Simulation summary

Compound; Symmetry; System; Theory; Remark; Result
Ti3Cr2; I4/mmm; -; r2SCAN+rVV10; -; density of states within about 0.2 eV of the Fermi level 1.513 states/eV per atom
Y2AsSb; P4/mmm; -; HSE; -; density of states within about 0.2 eV of the Fermi level 0.065 states/eV per atom
Co₂Si₃; P3̄m1; -; GGA-PBEsol; -; density of states within about 0.2 eV of the Fermi level 0.309 states/eV per atom
Nb₇Ru; Im3̄m; -; vdW-DF2; -; density of states within about 0.2 eV of the Fermi level 1.055 states/eV per atom
CrCoF6; R-3; -; r²SCAN; doubtful: the run may have ended in a false, metastable or unconverged electronic or spin state; "density of states within about 0.2 eV of the Fermi level 0.640 states/eV per atom; spin polarisation near the Fermi level -100 %"
MgSc₂N; P6₃/mmc; (0001)-plane biaxial strain: +3%; r²SCAN; -; "density of states within about 0.2 eV of the Fermi level 0.954 states/eV per atom; energy relative to the unstrained cell 20.89 meV/atom; mean in-plane stress, positive in tension 6.063 GPa"
SrY₄Ag₅; P4/mmm; -; WC; doubtful; density of states within about 0.2 eV of the Fermi level 0.689 states/eV per atom
Fe3Ni7; C2/m; +4.5% biaxial strain in the (001) plane, other dimensions held; HSE; -; "density of states within about 0.2 eV of the Fermi level 0.211 states/eV per atom; spin polarisation near the Fermi level 11.09 %; largest spin moment on one atom 3.553 μB"
GeSeTe; -; sheet, +0.5% biaxial strain in its plane; HSE12s; -; "density of states within about 0.2 eV of the Fermi level 0.338 states/eV per atom; energy relative to the unstrained cell 0.009 meV/atom; mean in-plane stress, positive in tension 0.135 N/m"
Co₂Ag₃Al₃; P4/mmm; external pressure of 7.5 GPa; HSE; -; "density of states within about 0.2 eV of the Fermi level 0.247 states/eV per atom; spin polarisation near the Fermi level -12.60 %; largest spin moment on one atom 1.516 μB"
Hf3S4SeTe; P3m1; +0.8% biaxial strain in the (0001) plane; LAK; -; density of states within about 0.2 eV of the Fermi level 0.195 states/eV per atom
TiSTe; Aem2; -; r²SCAN; -; density of states within about 0.2 eV of the Fermi level 0.424 states/eV per atom